{"formula": "amorphous HfO2 with 6.7 OH per nm²", "case": "reaction C2H5S* + H2O → EtSH + OH* at a full inhibitor layer of ethanethiol (bound by EtSH + OH* → C2H5S* + H2O; 3.3 per nm²), 1.19 nm² cell", "xc": "ωB97M-V//r2SCAN+rVV10", "remark": "r2SCAN+rVV10 missed its lab check on layers' densities and losses; one patch of a glass that a learned potential made; the reference surface relaxed to a lower form", "E(adsorbed products) − E(separated reactants) [eV]": -0.69, "reaction energy from the separated reactants to the separated products [eV]": 0.06, "desorption energy of the gaseous by-product [eV]": 0.75}
{"formula": "methylated a-SiO2 (SiOCH model) with 2.8 Si-CH3 and 1.4 OH per nm²", "case": "reaction [C9H17N2]* + Ru(tmm)(CO)3 → [C9H17N2]Ru(tmm)(CO)2* + CO (Ru(tmm)(CO)3 = tricarbonyl(trimethylenemethane)ruthenium) at a full inhibitor layer of 1,3-diisopropylimidazol-2-ylidene (bound by IiPr + H* → C9H17N2*; 0.7 per nm²), surface cell area 1.45 nm²", "xc": "ωB97M-V//r2SCAN+rVV10", "remark": "not checked against measurements; a product has no bond to the surface, and might desorb; one patch of a glass that a learned potential made; the slab may have a lower form", "E(adsorbed products) − E(separated reactants) [eV]": 1.30}